{"formula": "c-Zr3N4", "sg": "I-43d", "case": "temperature: 300, doping: 20", "xc": "r²SCAN with spin-orbit coupling", "conductivity effective mass at an electron concentration of 10²⁰ cm⁻³ and 300 K [m_e]": 0.45, "maximum n-type power factor at 300 K (τ = 10 fs) [μW/(cm K²)]": 5.2, "n-type PF_max (best axis, 300 K, τ = 10 fs) [μW/(cm K²)]": 5.2, "p-type conductivity mass at 300 K and a doping level of 10²⁰ cm⁻³ [m_e]": 0.86, "p-type PF_max (300 K, τ = 10 fs) [μW/(cm K²)]": 10.2, "maximum p-type power factor along the best axis at 300 K (τ = 10 fs) [μW/(cm K²)]": 10.2}